crystal, symmetry, method, D(EF) [per eV per atom]
HfRhCu₄, F-43m, r²SCAN, 0.74